r2SCAN ΔSCF on r2SCAN+rVV10 geometries gives an F atom (bonded to Mo; one of 2 alike) of intact adsorbed MoF6 on hydroxylated m-HfO2(-111) surface with terminal OH, bridging OH and H2O coverages of 2.3, 2.3 and 2.3 nm⁻² (coverage = 0.76/nm2) (remark: not checked against measurements; a bond of the surface opens; less sure, as electrons probably drifted into a level that the hole pulls down) a core-level F 1s binding-energy shift (relative to F bonded to Mo in gaseous MoF6) of -3.51 eV and a final-state (screening) part of the F 1s shift (relative to F bonded to Mo in gaseous MoF6) of -1.58 eV.